Simulation summary

crystal & case & functional & remark & result \\
\hline
H_i near the interface of Al0.5Ga0.5N grown pseudomorphically on GaN(0001) & 2.6 Å into the Al0.5Ga0.5N from interface 2, the N face, (000-1), of GaN against Al0.5Ga0.5N, bonded to 1 Ga + 1 N at charge +1, bonded to 1 Al + 2 Ga at charge -1 & HSE06 & one site in one model & spin-only total magnetic moment of the supercell, charge state 0 1 Bohr magnetons; IAO-based partial atomic charge on H at total charge 0 0.04 e; Hirshfeld spin moment of the H atom carrying the most spin, charge state 0 0.36 Bohr magnetons \\
W on Ga's site with added H near the interface of amorphous Al2O3 on β-Ga2O3(-201) & 0.3 Å into the β-Ga2O3 from interface 1 & HSE06 & one site in one model; the passivant doesn't stay bonded at the defect & spin-only total magnetic moment of the supercell, charge state +4 0.00 Bohr magnetons \\
Ga vacancy near the SiO2/Al0.25Ga0.75N interface, polar faces & 5.8 Å into the Al0.25Ga0.75N from interface 1, the metal face, (0001), of Al0.25Ga0.75N against SiO2, at a site bonded to 4 N & HSE06 & one site in one model & spin-only total magnetic moment of the supercell, charge state -2 1 Bohr magnetons; smallest N-N interatomic distance across the vacant site (charge state -2) 3.49 Å; Hirshfeld spin moment of the N atom carrying the most spin, charge state -2 0.76 Bohr magnetons \\
substitutional C on an O site with added H near the amorphous Al2O3/amorphous InGaZn4O7 interface & 6.6 Å into the amorphous InGaZn4O7 from interface 1 & HSE06 & one site in one model; the passivant doesn't stay bonded at the defect; its depth differs with its charge & spin-only total magnetic moment of the supercell, charge state +7 0.00 Bohr magnetons \\